DFT results

Q: What does r²SCAN give for a neutral Ni vacancy in Ni [Fm-3m] (27-atom cell)?
A: The electronic density of states near the Fermi level (within about 0.4 eV) is 1.152 states/eV per atom, the spin polarization P close to the Fermi level is -74.32 %, the net spin magnetisation per cell is 18.97 μ_B and the maximum local spin moment is 0.784 μ_B.

Q: What does HSE give for a neutral Zr vacancy in Zr2Ta2WC5 [C2/m] (30-atom cell)?
A: The electronic density of states near the Fermi level (within about 0.4 eV) is 0.236 states/eV per atom.

Q: What does r2SCAN+SOC give for a neutral missing Zn atom (site 5 of 5) in La2Zn7Ga [P-4m2] (supercell size: 30 atoms)?
A: The electronic density of states near the Fermi level (within about 0.4 eV) is 0.567 states/eV per atom.

Q: What does GGA-PBEsol give for a neutral missing Sc atom in Sc2HfNiCu2Al3 [Cm] (supercell size: 27 atoms)?
A: The electronic density of states near the Fermi level (within about 0.4 eV) is 0.623 states/eV per atom.

Task: estimate the MS-B86bl result for Nb4Sn8S12Se11Cl [P3m1].
Answer: electronic density of states near the Fermi level (within about 0.4 eV) 0.211 states/eV per atom

Task: estimate the r²SCAN result for Pb2TaRuO6 [R-3].
Answer: electronic density of states near the Fermi level (within about 0.4 eV) 0.282 states/eV per atom, spin polarization P close to the Fermi level -88.74 % and maximum local spin moment 0.680 μ_B

Task: estimate the optPBE-vdW result for Au2Ag12In5 [C2/m].
Answer: electronic density of states near the Fermi level (within about 0.4 eV) 0.273 states/eV per atom

Q: What does HSE03 give for ordered Ta0.25Nb0.75Zn [I4mm]?
A: The electronic density of states near the Fermi level (within about 0.4 eV) is 0.709 states/eV per atom and the formation energy referenced to the P4/nmm phases of TaZn and NbZn is -0.193 meV atom⁻¹.

Task: estimate the GGA-PBEsol result for a substitutional Mn impurity at the Fe site in FeRh2Pt9 [P4/mmm] (1 out of 4).
Answer: electronic density of states near the Fermi level (within about 0.4 eV) 1.322 states/eV per atom, spin polarization P close to the Fermi level -1.19 %, net spin magnetisation per cell 17.61 μ_B and maximum local spin moment 3.720 μ_B

Task: estimate the r²SCAN result for TiMnIr2Co2Al2 [P-4m2].
Answer: electronic density of states near the Fermi level (within about 0.4 eV) 0.237 states/eV per atom, spin polarization P close to the Fermi level 53.02 % and maximum local spin moment 3.435 μ_B

Q: What does HSE give for a neutral missing Mg atom (8-fold site) in Mg3ZrCu4 [R-3m] (supercell size: 32 atoms)?
A: The electronic density of states near the Fermi level (within about 0.4 eV) is 0.394 states/eV per atom.

Task: estimate the GGA-PBEsol result for Ti5CrC2N4 [P1].
Answer: electronic density of states near the Fermi level (within about 0.4 eV) 0.401 states/eV per atom, spin polarization P close to the Fermi level 3.98 % and maximum local spin moment 1.519 μ_B

Task: estimate the GGA-PBEsol result for Zr4Ru3PtGe4 [Pm].
Answer: electronic density of states near the Fermi level (within about 0.4 eV) 0.555 states/eV per atom and formation energy referenced to the Pnma phases of ZrRuGe and ZrPtGe -5.779 meV atom⁻¹

Q: What does HSE give for a substitutional Mg impurity at the Mo site in A15 Mo3Sn (1 out of 24)?
A: The electronic density of states near the Fermi level (within about 0.4 eV) is 0.429 states/eV per atom.

Q: What does r²SCAN give for a neutral interstitial C atom in MgNi [P6_3/mmc] (supercell size: 36 atoms)?
A: The electronic density of states near the Fermi level (within about 0.4 eV) is 0.606 states/eV per atom.

Q: What does r2SCAN+SOC give for Ag15In4Bi [P4/mmm] (remark: doubtful)?
A: The electronic density of states near the Fermi level (within about 0.4 eV) is 0.304 states/eV per atom.

Q: What does SCAN give for Sc6InAl5 [C2/m]?
A: The electronic density of states near the Fermi level (within about 0.4 eV) is 0.503 states/eV per atom.

Q: What does BEEF-vdW give for a neutral In self-interstitial in La9In3O2 [P-3m1] (supercell size: 28 atoms)?
A: The electronic density of states near the Fermi level (within about 0.4 eV) is 1.014 states/eV per atom.

Task: estimate the GGA-PBEsol result for Zr2MoFe3 [R-3m] (remark: doubtful: it relaxed to a cell whose proportions differ from the given one's by over 8%).
Answer: electronic density of states near the Fermi level (within about 0.4 eV) 1.009 states/eV per atom and maximum local spin moment 1.133 μ_B

Task: estimate the HSE result for Sc substituting for Hf in HfTiGa2 [P4/mmm] (1 in 8).
Answer: electronic density of states near the Fermi level (within about 0.4 eV) 0.482 states/eV per atom

Q: What does SOGGA give for a substitutional Bi impurity at the Ga site (site 1 of 3) in FeGa [R-3m] (1 out of 13)?
A: The electronic density of states near the Fermi level (within about 0.4 eV) is 0.771 states/eV per atom, the spin polarization P close to the Fermi level is -49.84 %, the net spin magnetisation per cell is 25.38 μ_B and the maximum local spin moment is 2.286 μ_B.

Task: estimate the AM05 result for a neutral missing In atom in Ni4AuIn [F-43m] (supercell size: 24 atoms) (remark: not the ground state; doubtful).
Answer: electronic density of states near the Fermi level (within about 0.4 eV) 1.239 states/eV per atom

Q: What does r²SCAN give for In substituting for Mg (site 2 of 5) in Mg15Bi [P-6m2] (1 in 30)?
A: The electronic density of states near the Fermi level (within about 0.4 eV) is 0.402 states/eV per atom.

Task: estimate the HSE result for a substitutional Cd impurity at the vanadium site in A15 V3Au (1 out of 24).
Answer: electronic density of states near the Fermi level (within about 0.4 eV) 0.771 states/eV per atom

Q: What does vdW-DF3-opt2 give for a neutral missing Ni atom (next to 12 Ni) in CrNi3 [P4/mmm] (supercell size: 36 atoms)?
A: The electronic density of states near the Fermi level (within about 0.4 eV) is 1.488 states/eV per atom.

Q: What does BLYP give for a neutral La vacancy (site 1 of 2) in La3Pt4Ge2 [C2/m] (27-atom cell) (remark: doubtful: the cell's symmetry or starting geometry may have kept it from a lower structure)?
A: The electronic density of states near the Fermi level (within about 0.4 eV) is 0.659 states/eV per atom.

Q: What does rVV10 give for a substitutional Sb impurity at the vanadium site (site 1 of 2) in ordered WVS3.5Se0.5 [P1] (1 out of 4)?
A: The electronic density of states near the Fermi level (within about 0.4 eV) is 0.282 states/eV per atom, the spin polarization P close to the Fermi level is -2.55 %, the net spin magnetisation per cell is 2.677 μ_B and the maximum local spin moment is 0.854 μ_B.

Q: What does rMS-RPBEl give for Ba2SrAu3In9 [Fmm2]?
A: The electronic density of states near the Fermi level (within about 0.4 eV) is 0.407 states/eV per atom.

Q: What does HSE give for neutral Ni on the Pt site in RuPtNiAl3 [P4mm] (supercell size: 24 atoms)?
A: The electronic density of states near the Fermi level (within about 0.4 eV) is 0.224 states/eV per atom.

Q: What does HSEsol give for Ga3Al3N4As2 [P3m1]?
A: The electronic density of states near the Fermi level (within about 0.4 eV) is 0.072 states/eV per atom.

Task: estimate the r²SCAN result for a neutral interstitial H atom in BaMg4In8 [C2/m] (supercell size: 26 atoms).
Answer: electronic density of states near the Fermi level (within about 0.4 eV) 0.359 states/eV per atom

Task: estimate the rev-vdW-DF2 result for a substitutional Sb impurity at the Sn site (4-fold site) in Sr2Ag4GaSn3 [C222] (1 out of 9).
Answer: electronic density of states near the Fermi level (within about 0.4 eV) 0.443 states/eV per atom